Calculated properties

arsenopyrite-type RuSbS by r2SCAN+rVV10 => shear modulus μ 99 GPa, modulus of elasticity in tension 243 GPa
LaRh3B2 (space group #191) by r2SCAN meta-GGA => shear modulus μ 97 GPa, modulus of elasticity in tension 253 GPa